r²SCAN+rVV10 run on 1T-TiTe2 (space group P-3m1, No. 164) finished: mean vibrational wavenumber of the Ti sublattice = 179 cm-1, mean vibrational wavenumber of the Te sublattice = 109 cm-1
HSE06 with spin–orbit coupling run on monoclinic GaSr2GeP (space group P21/m, No. 11) finished: intrinsic σ/τ at 300 K = 0.0018 ×10¹⁸ per Ω m s, intrinsic σ/τ at 600 K = 0.21 ×10¹⁸ per Ω m s, intrinsic σ/τ at 900 K = 1.2 ×10¹⁸ per Ω m s
HSE06 with spin–orbit coupling run on orthorhombic ScCuBaSe3 (space group Cmcm, No. 63) finished: intrinsic σ/τ at 900 K = 0.00088 ×10¹⁸ per Ω m s
DFT (r2SCAN) run on orthorhombic Mg14CuCaO16 (space group Pmmm, No. 47) finished: specific heat cv at 298 K = 0.860 kJ/(kg K)